Calculated properties

| crystal | case | method | remark | log10 of the uptake rate ratio of Ru(0001) to Si3N4 at 150 °C | log10 of the uptake rate ratio of Ru(0001) to Si3N4 at 250 °C | log10 of the uptake rate ratio of Ru(0001) to Si3N4 at 350 °C |
|---|---|---|---|---|---|---|
| clean Ru(0001) vs. a-Si3N4, σ(NH2) = 4.3 nm⁻², σ(NH) = 4.3 nm⁻² | initial uptake of bis(ethylcyclopentadienyl)ruthenium after the inhibitor trimethylamine (100 Pa; a layer with a one-molecule gap in each cell wherever it stays), P_prec = 10 Pa | transition-state theory on r2SCAN+rVV10 (no better than guessing on published processes) | this method missed its lab check on sticking probabilities; first steps on ideal surfaces, not a film's selectivity; one patch of a glass that a learned potential made; the slab has a lower form; this approach missed its lab check on selectivity; uptake on Ru(0001) may be too high; uptake on Si3N4 is rough | 24.2 | 20.6 | 18.1 |